According to PET-OMat-S (machine-learned potential), W2Al5N7 (P-6m2) (remark: without LO-TO splitting) has a highest-frequency Γ mode without LO–TO splitting of 717 cm⁻¹.
At the PBE+D3(BJ) level, WSTe (P-6m2, no. 187) (under biaxial strain of -1.2% in the (0001) plane) (remark: without LO-TO splitting) shows a highest-frequency Γ mode without LO–TO splitting of 410 cm⁻¹.
According to PET-OMat-S (machine-learned potential), Hg<sub>2</sub>Zn<sub>2</sub>S<sub>3</sub>Se (P3m1, no. 156) has a C<sub>44</sub> of 19.70 GPa, a VRH Poisson's ratio of 0.323, a longitudinal sound speed in the polycrystalline material of 3.696 km s⁻¹, a polycrystalline transverse sound velocity of 1.889 km s⁻¹ and a θ<sub>D</sub> from elastic constants of 217.4 K.
According to DFT-PBEsol, PtPdSi<sub>2</sub> (P2<sub>1</sub>/m, no. 11) ([001] axis strained uniaxially by +2.4%) has a density of electronic states g(E) within roughly 0.2 eV on either side of the Fermi level of 0.279 states/eV per atom, a strain-induced change in total energy of 4.245 meV/atom and a σ<sub>uniaxial</sub> (tensile > 0) of 3.688 GPa.
At the DFT (LDA) level, La<sub>2</sub>TiRuO<sub>6</sub> (P4/mmm, no. 123) (at p = 8 GPa) shows a density of electronic states g(E) within roughly 0.2 eV on either side of the Fermi level of 0.287 states/eV per atom.
At the Stillinger-Weber (force field) level, Hg<sub>5</sub>STe<sub>4</sub> (R3m, no. 160) shows an incompressibility of 46 GPa.
At the PBE+D3(BJ) level, WMoS2Se2 (Cm) shows a lattice parameter a of 12.55 Å, a lattice constant b of 3.217 Å, a c-axis lattice parameter of 11.13 Å, a mass density of 7.498 g/cm³, a mean distance to the closest neighbouring atom of 2.443 Å and a lattice angle β of the conventional cell of 98.66 deg.
At the DFT-r2SCAN level, ErNbC<sub>2</sub> (R-3m, no. 166) shows a density of states at the Fermi energy of 1.438 states/eV per atom, a Fermi-surface average of v<sub>F</sub> of 1.024 10⁵ m/s, a spin polarisation in the vicinity of the Fermi level of -90.21 % and a largest atomic spin magnetic moment of 2.948 μ_B.
At the DFT-PBE level, a sheet of YInTe2Cl2 (+1.2% biaxial strain in its plane) shows a mean distance to the closest neighbouring atom of 2.688 Å, a distance between the outermost atomic planes of 3.484 Å, a shortest bond length from Y to its first coordination sphere of 2.667 Å and a longest Y–X distance (X = first-shell neighbor) of 3.183 Å.
At the PBE+D3(BJ) level, HfVS<sub>4</sub> (P-6m2, no. 187) (under biaxial strain of +1.6% in the (0001) plane) shows a density of electronic states g(E) within roughly 0.2 eV on either side of the Fermi level of 0.339 states/eV per atom, a spin polarisation in the vicinity of the Fermi level of -50.02 %, a largest atomic spin magnetic moment of 0.836 μ_B, a strain-induced change in total energy of 6.048 meV/atom and a mean in-plane stress (negative in compression) of 3.148 GPa.
At the DFT (LDA) level, Si<sub>3</sub>C<sub>2</sub>Ge (Cm, no. 8) (remark: doubtful: it includes the strain energy of another functional's geometry) shows an E<sub>f</sub> of 0.20 eV atom⁻¹.
At the DFT (LDA) level, TaVO<sub>5</sub> (Cmmm, no. 65) shows a density of electronic states g(E) within roughly 0.4 eV on either side of the Fermi level of 0.169 states/eV per atom.